rev-vdW-DF2//r²SCAN+rVV10 gives H-terminated Si(111) (one H per top Si atom) with 7.8 H per nm² replaced by F (1.15 nm² supercell) (remark: r2SCAN+rVV10 missed its lab check on level shifts) a vacuum level shift relative to the unmodified surface, referenced to the electrostatic potential deep in the slab of 1.85 eV. rev-vdW-DF2//r²SCAN+rVV10 predicts that a rearranged form of bare β-Si3N4(0001), after replacing 2 N by 3 O at 4.0 places per nm² (1.50 nm² supercell) (remark: a rebuilt layer, which a real surface needn't reach) has a vacuum level shift relative to the unmodified surface, referenced to the electrostatic potential deep in the slab of 0.28 eV. RPBE//r²SCAN+rVV10 gives a rearranged form of bare monoclinic HfO2(001), after replacing 2.8 O per nm² by 2 Br each (1.05 nm² cell) (remark: a rebuilt layer, which a real surface needn't reach) a vacuum level shift relative to the unmodified surface, referenced to the electrostatic potential deep in the slab of 0.13 eV. HSE06//r²SCAN+rVV10 predicts that a rearranged form of α-cristobalite SiO2(101) with NH2, after replacing 4.9 NH2 per nm² by Cl (1.63 nm² supercell) (remark: the surface is metastable, as it has a lower form) has a vacuum level shift relative to the unmodified surface, referenced to the electrostatic potential deep in the slab of 2.13 eV.